First-principles data

Crystal; Symmetry; Case; Method; Result; lab value
Sr2CdGeN; P21/m; -; DFT-PBEsol; frequency of the lowest Γ-point optical mode (negative values denote imaginary frequencies) 36.02 cm-1; -
CaCu2Sn2; C2/m; -; DFT-PBEsol; frequency of the lowest Γ-point optical mode (negative values denote imaginary frequencies) 98.04 cm-1; -
intermetallic Mg3WAu12; P4/mmm; -; EAM (force field); frequency of the lowest Γ-point optical mode (negative values denote imaginary frequencies) 28.43 cm-1; -
GdLu5N6; C2/m; -; DFT-PBEsol; frequency of the lowest Γ-point optical mode (negative values denote imaginary frequencies) 104.9 cm-1; -
beta-Mn2V2O7; C2/m; -2.4% biaxial strain in the (001) plane, other dimensions held; hybrid DFT (HSE06); frequency of the lowest Γ-point optical mode (negative values denote imaginary frequencies) 54.81 cm-1; -
Y3PSb2; P-3m1; -; DFT-PBEsol; frequency of the lowest Γ-point optical mode (negative values denote imaginary frequencies) 93.25 cm-1; -
YPt2B2C; I4/mmm; -; DFT-PBEsol; frequency of the lowest Γ-point optical mode (negative values denote imaginary frequencies) 64.22 cm-1; -
intermetallic BaLiBi; P63/mmc; -; MACE-MPA-0 (machine-learned potential); frequency of the lowest Γ-point optical mode (negative values denote imaginary frequencies) 52.41 cm-1; -
intermetallic Ta6W; R-3; -; PET-OMAD-S (machine-learned potential); frequency of the lowest Γ-point optical mode (negative values denote imaginary frequencies) 77.53 cm-1; -
ordered Si0.5Ge0.5; P-6m2; +1.5% biaxial (10-10) strain at constant perpendicular cell length; hybrid DFT (HSE06); frequency of the lowest Γ-point optical mode (negative values denote imaginary frequencies) 67.66 cm-1; -
XeC2O4F2; C2/m; -; rVV10; frequency of the lowest Γ-point optical mode (negative values denote imaginary frequencies) 59.62 cm-1; -
ordered HgS0.5Se0.5; Pmmn; -; MACE-MPA-0 (machine-learned potential); frequency of the lowest Γ-point optical mode (negative values denote imaginary frequencies) -105.1 cm-1; -
ZnAl4Sb4Te; R3m; -; PET-OMAD-S (machine-learned potential); frequency of the lowest Γ-point optical mode (negative values denote imaginary frequencies) 35.11 cm-1; -
K6AsBi; P-6m2; -; WC; frequency of the lowest Γ-point optical mode (negative values denote imaginary frequencies) 37.88 cm-1; -
B2 AgSc; Pm-3m; -1% (001) biaxial strain; DFT-PBEsol; frequency of the lowest Γ-point optical mode (negative values denote imaginary frequencies) 168.8 cm-1; -
VMoP2 (vanadium molybdenum phosphide); P63/mmc; -; DFT-PBEsol; frequency of the lowest Γ-point optical mode (negative values denote imaginary frequencies) 136.9 cm-1; -
beta-BaB2O4; -; -; DFT-PBEsol; "frequency of the lowest Γ-point optical mode (negative values denote imaginary frequencies) 54.02 cm-1; mean electronic dielectric constant ε_∞ 2.877; polarization-averaged long-wavelength refractive index 1.696; optical birefringence (extraordinary minus ordinary) -0.134"; refractive index 1.66 (β, single crystal), size of the birefringence 0.11 (β)
Mg4AlSe5; I4/mmm; -; PET-OMAD-S (machine-learned potential); frequency of the lowest Γ-point optical mode (negative values denote imaginary frequencies) 55.47 cm-1; -
Hf4CoNi3Si4 (hafnium cobalt nickel silicide); Pm; -; MACE-MPA-0 (machine-learned potential); frequency of the lowest Γ-point optical mode (negative values denote imaginary frequencies) 80.36 cm-1; -
PuIr3B2 (plutonium iridium boride); P6/mmm; +2.4% biaxial (0001) strain at constant perpendicular cell length; DFT-PBEsol; frequency of the lowest Γ-point optical mode (negative values denote imaginary frequencies) 79.98 cm-1; -
intermetallic NbCu7; Fm-3m; -; MACE-MPA-0 (machine-learned potential); frequency of the lowest Γ-point optical mode (negative values denote imaginary frequencies) 51.62 cm-1; -
SrSiF; R-3m; -; SevenNet-l3i5 (machine-learned potential); frequency of the lowest Γ-point optical mode (negative values denote imaginary frequencies) 81.88 cm-1; -
intermetallic Mg2HfIn; P4/mmm; -; HSEsol; frequency of the lowest Γ-point optical mode (negative values denote imaginary frequencies) 119.7 cm-1; -
K2CdCl4 (potassium cadmium chloride); C2/m; -; DFT (LDA); frequency of the lowest Γ-point optical mode (negative values denote imaginary frequencies) 73.84 cm-1; -